Simulation summary

BaNpO2(PO4)·H2O [P21/c] was studied in r²SCAN+U, where its EFG V_zz (Ba) equals 8.10 ×10²¹ V/m², its EFG asymmetry parameter η at the Ba site equals 0.40, its magnitude of e²qQ/h at the Ba site equals 46.2 MHz, its highest Ba NQR frequency equals 23.7 MHz, its EFG V_zz (P) equals 3.08 ×10²¹ V/m² and its EFG asymmetry parameter η at the P site equals 0.82.
Within r2SCAN meta-GGA, Zr2CoAu [P4/mmm] is found to have an EFG V_zz (Zr) of 1.66 ×10²¹ V/m², an EFG asymmetry parameter η at the Zr site of 0.00, a magnitude of e²qQ/h at the Zr site of 7.06 MHz, a highest Zr NQR frequency of 2.12 MHz, an EFG V_zz (Co) of 1.94 ×10²¹ V/m² and an EFG asymmetry parameter η at the Co site of 0.00.
Within r2SCAN meta-GGA, Zn2Ir2FeMnTa2 [P-4m2] is found to have an EFG V_zz (Ta) of -4.40 ×10²¹ V/m², an EFG asymmetry parameter η at the Ta site of 0.68, a magnitude of e²qQ/h at the Ta site of 337 MHz, a highest Ta NQR frequency of 68.7 MHz, an EFG V_zz (Mn) of 1.14 ×10²¹ V/m² and an EFG asymmetry parameter η at the Mn site of 0.00.
Ba2Mg6Si3 [P-62m] was studied in r2SCAN meta-GGA, where its EFG V_zz (Ba) equals -2.97 ×10²¹ V/m², its EFG asymmetry parameter η at the Ba site equals 0.00, its magnitude of e²qQ/h at the Ba site equals 17.0 MHz, its highest Ba NQR frequency equals 8.48 MHz, its EFG V_zz (Si) equals -1.97 ×10²¹ V/m² and its EFG asymmetry parameter η at the Si site equals 0.16.